Simulation summary

aqueous conversion of [TiO(C2H4O2)(H2O)4]²⁺ (distorted octahedral, singlet, ligand bound by 1 carboxyl O, protonated at carboxyl O) to [TiO(C2H4O2)(H2O)5]²⁺ (pentagonal bipyramidal, singlet, ligand bound by 1 carboxyl O, protonated at carboxyl O), balanced by liquid water; ligand, in any protonation state: acetate by PBE0-D3(BJ)/SMD//B3LYP-D4 with no outer waters (remark: not checked against measurements) -> standard-state Gibbs free energy change (25 °C) 34.5 kJ/mol
the aqueous conversion of [Ni(C3H5NO2S)(H2O)3] (octahedral, triplet, ligand bound by 1 amine N, 1 carboxyl O and 1 thiol S) to [Ni(C3H5NO2S)(H2O)4] (octahedral, triplet, ligand bound by 1 amine N and 1 thiol S), balanced by liquid water; ligand, in any protonation state: L-cysteinate by ωB97M-V/SMD//B3LYP-D4 with 12 explicit outer waters and a learned potential's vibrations (remark: not checked against measurements; unsure by about 10 kJ/mol) -> standard-state Gibbs free energy change (25 °C) 13.0 kJ/mol
aqueous conversion of [Y(C2H5O7P2)(OH)(H2O)6]⁻ (dodecahedral, singlet, ligand bound by 1 phosphoryl O, protonated at alcohol O and phosphoryl O) to [Y(C2H5O7P2)(OH)(H2O)5]⁻ (square antiprismatic, singlet, ligand bound by 2 phosphoryl O, protonated at alcohol O and phosphoryl O), balanced by liquid water; ligand, in any protonation state: 1-hydroxyethane-1,1-diphosphonate by LC-ωPBE-D3(BJ)/SMD//B3LYP-D4 with no outer waters (remark: not checked against measurements) -> standard-state Gibbs free energy change (25 °C) -13.4 kJ/mol
aqueous conversion of [Sn(C2H4NO2)(H2O)2]⁺ (distorted seesaw, singlet, ligand bound by 1 amine N and 1 carboxyl O) to [Sn(C2H5NO2)(OH)(H2O)2]⁺ (seesaw, singlet, ligand bound by 1 carboxyl O, protonated at amine N), balanced by liquid water; ligand, in any protonation state: glycinate by LC-ωPBE-D3(BJ)/SMD//B3LYP-D4 with no outer waters (remark: not checked against measurements) -> standard-state Gibbs free energy change (25 °C) 16.6 kJ/mol
conversion of singlet octahedral [GeCl5(H2O)]⁻ to singlet trigonal bipyramidal [GeCl5]⁻ in aqueous solution, balanced by liquid water by PBE0-D3(BJ)/SMD//B3LYP-D4 with no outer waters (remark: not checked against measurements) -> standard-state Gibbs free energy change (25 °C) -16.6 kJ/mol
aqueous conversion of [MoO3(H3SiO4)2(H2O)]²⁻ (distorted octahedral, singlet, ligand bound by 2 O, protonated at O ×6) to [MoO3(H3SiO4)2]²⁻ (trigonal bipyramidal, singlet, ligand bound by 2 O, protonated at O ×6), balanced by liquid water; ligand, in any protonation state: silicate by PBE0-D3(BJ)/SMD//B3LYP-D4 with no outer waters (remark: not checked against measurements) -> standard-state Gibbs free energy change (25 °C) -7.8 kJ/mol
aqueous conversion of [Zr(C4H3O6)(OH)(H2O)3] (pentagonal bipyramidal, singlet, ligand bound by 1 alcohol O and 2 carboxyl O, protonated at alcohol O) to [Zr(C4H4O6)(OH)2(H2O)2] (octahedral, singlet, ligand bound by 2 carboxyl O, protonated at alcohol O ×2), balanced by liquid water; ligand, in any protonation state: L-tartrate by PBE0-D3(BJ)/SMD//B3LYP-D4 with no outer waters (remark: not checked against measurements) -> standard-state Gibbs free energy change (25 °C) 7.1 kJ/mol
aqueous conversion of [VOCl2(OH)(H2O)2] (distorted octahedral, singlet) to [VOCl2(OH)(H2O)] (square pyramidal, singlet), balanced by liquid water by LC-ωPBE-D3(BJ)/SMD//B3LYP-D4 with no outer waters (remark: not checked against measurements) -> standard-state Gibbs free energy change (25 °C) 4.4 kJ/mol
the aqueous conversion of [Ni(C7H4O3)(H2O)4] (octahedral, triplet, ligand bound by 1 carboxyl O and 1 phenolic O) to [Ni(C7H4O3)(H2O)3] (square pyramidal, triplet, ligand bound by 1 carboxyl O and 1 phenolic O), balanced by liquid water; ligand, in any protonation state: salicylate by r²SCAN-D4/SMD//B3LYP-D4 with no outer waters (remark: not checked against measurements) -> standard-state Gibbs free energy change (25 °C) 19.8 kJ/mol
aqueous conversion of [CdCl2(OH)(H2O)2]⁻ (trigonal bipyramidal, singlet) to [CdCl2(OH)(H2O)3]⁻ (octahedral, singlet), balanced by liquid water by ωB97M-V/SMD//B3LYP-D4 with 12 explicit outer waters and a learned potential's vibrations (remark: not checked against measurements; unsure by about 10 kJ/mol) -> standard-state Gibbs free energy change (25 °C) 1.0 kJ/mol
aqueous conversion of [Sn(NH3)3(H2O)2]²⁺ (roughly square pyramidal, singlet) to [Sn(NH3)3]²⁺ (trigonal pyramidal, singlet), balanced by liquid water by r²SCAN-D4/SMD//B3LYP-D4 with no outer waters (remark: not checked against measurements) -> standard-state Gibbs free energy change (25 °C) -3.6 kJ/mol
aqueous conversion of [ScF(OH)(H2O)4]⁺ (octahedral, singlet) to [ScF(OH)(H2O)5]⁺ (pentagonal bipyramidal, singlet), balanced by liquid water by ωB97M-V/SMD//B3LYP-D4 with no outer waters (remark: not checked against measurements) -> standard-state Gibbs free energy change (25 °C) 18.9 kJ/mol
aqueous conversion of [Cu(C2H4NO2)(H2O)] (distorted T-shaped, singlet, ligand bound by 1 amine N and 1 carboxyl O) to [Cu(C2H4NO2)(H2O)3] (seesaw, singlet, ligand bound by 1 amine N), balanced by liquid water; ligand, in any protonation state: glycinate by PBE0-D3(BJ)/SMD//B3LYP-D4 with no outer waters (remark: not checked against measurements) -> standard-state Gibbs free energy change (25 °C) 25.8 kJ/mol
aqueous conversion of [Fe(C6H4O2)(H2O)4]⁺ (octahedral, sextet, ligand bound by 2 phenolic O) to [Fe(C6H4O2)(H2O)3]⁺ (trigonal bipyramidal, sextet, ligand bound by 2 phenolic O), balanced by liquid water; ligand, in any protonation state: catecholate by r²SCAN-D4/SMD//B3LYP-D4 with no outer waters (remark: not checked against measurements; a ligand is largely a radical, so the oxidation state is only formal) -> standard-state Gibbs free energy change (25 °C) 31.7 kJ/mol
aqueous conversion of [Hg(H2O)6]²⁺ (octahedral, singlet) to [Hg(H2O)7]²⁺ (capped octahedral, singlet), balanced by liquid water by PBE0-D3(BJ)/SMD//B3LYP-D4 with no outer waters (remark: not checked against measurements) -> standard-state Gibbs free energy change (25 °C) 9.0 kJ/mol
aqueous conversion of [Cu(C2H7NO)(OH)(H2O)2]⁺ (square pyramidal, doublet, ligand bound by 1 alcohol OH and 1 amine N, protonated at coordinated alcohol O) to [Cu(C2H6NO)(H2O)2]⁺ (square planar, doublet, ligand bound by 1 alcohol O and 1 amine N), balanced by liquid water; ligand, in any protonation state: ethanolamine by PBE0-D3(BJ)/SMD//B3LYP-D4 with no outer waters (remark: not checked against measurements) -> standard-state Gibbs free energy change (25 °C) -3.2 kJ/mol
aqueous conversion of [Zr(C2O4)(H2O)6]²⁺ (dodecahedral, singlet, ligand bound by 2 carboxyl O) to [Zr(C2O4)(H2O)7]²⁺ (capped square antiprismatic, singlet, ligand bound by 2 carboxyl O), balanced by liquid water; ligand, in any protonation state: oxalate by r²SCAN-D4/SMD//B3LYP-D4 with no outer waters (remark: not checked against measurements) -> standard-state Gibbs free energy change (25 °C) 30.6 kJ/mol
aqueous conversion of [Cu(NO2)(H2O)5]⁺ (octahedral, doublet, ligand bound by 1 N) to [Cu(NO2)(H2O)4]⁺ (square pyramidal, doublet, ligand bound by 1 N), balanced by liquid water; ligand, in any protonation state: nitrite by PBE0-D3(BJ)/SMD//B3LYP-D4 with no outer waters (remark: not checked against measurements) -> standard-state Gibbs free energy change (25 °C) -3.5 kJ/mol
the aqueous conversion of [Fe(NO3)(H2O)5]²⁺ (pentagonal bipyramidal, sextet, ligand bound by 2 O) to [Fe(NO3)(H2O)4]²⁺ (octahedral, sextet, ligand bound by 2 O), balanced by liquid water; ligand, in any protonation state: nitrate by LC-ωPBE-D3(BJ)/SMD//B3LYP-D4 with no outer waters (remark: not checked against measurements) -> standard-state Gibbs free energy change (25 °C) 11.3 kJ/mol
aqueous conversion of [Sc(NO3)(H2O)5]²⁺ (pentagonal bipyramidal, singlet, ligand bound by 2 O) to [Sc(NO3)(H2O)7]²⁺ (square antiprismatic, singlet, ligand bound by 1 O), balanced by liquid water; ligand, in any protonation state: nitrate by ωB97M-V/SMD//B3LYP-D4 with no outer waters (remark: not checked against measurements) -> standard-state Gibbs free energy change (25 °C) 29.8 kJ/mol
aqueous conversion of [Ni(NH3)5(H2O)]²⁺ (octahedral, triplet) to [Ni(NH3)5]²⁺ (square pyramidal, triplet), balanced by liquid water by r²SCAN-D4/SMD//B3LYP-D4 with no outer waters (remark: not checked against measurements) -> standard-state Gibbs free energy change (25 °C) 16.5 kJ/mol
aqueous conversion of [Mn(C2H3O2)(H2O)4]⁺ (octahedral, sextet, ligand bound by 2 carboxyl O) to [Mn(C2H3O2)(H2O)5]⁺ (octahedral, sextet, ligand bound by 1 carboxyl O), balanced by liquid water; ligand, in any protonation state: acetate by ωB97M-V/SMD//B3LYP-D4 with 12 explicit outer waters and a learned potential's vibrations (remark: not checked against measurements; unsure by about 10 kJ/mol; a structure keeps a stray imaginary mode) -> standard-state Gibbs free energy change (25 °C) 6.0 kJ/mol
aqueous conversion of [WO2(C3H2O4)(OH)(H2O)]⁻ (octahedral, singlet, ligand bound by 2 carboxyl O) to [WO2(C3H3O4)(OH)2(H2O)]⁻ (octahedral, singlet, ligand bound by 1 carboxyl O, protonated at carboxyl O), balanced by liquid water; ligand, in any protonation state: malonate by ωB97M-V/SMD//B3LYP-D4 with 12 explicit outer waters and a learned potential's vibrations (remark: not checked against measurements; unsure by about 10 kJ/mol) -> standard-state Gibbs free energy change (25 °C) 24.0 kJ/mol
aqueous conversion of [Ga(C6H4O2)(OH)(H2O)3] (octahedral, singlet, ligand bound by 2 phenolic O) to [Ga(C6H5O2)(OH)2(H2O)] (tetrahedral, singlet, ligand bound by 1 phenolic O, protonated at phenolic O), balanced by liquid water; ligand, in any protonation state: catecholate by LC-ωPBE-D3(BJ)/SMD//B3LYP-D4 with no outer waters (remark: not checked against measurements) -> standard-state Gibbs free energy change (25 °C) 9.5 kJ/mol